According to rVV10, a sheet of PbAt2 (two layers, parallel, At over a deeper At) has an ionization energy of 5.9 eV.